MgCoCu2B (space group P4/mmm)
functional: r2SCAN
ΔHf: 0.1 eV/atom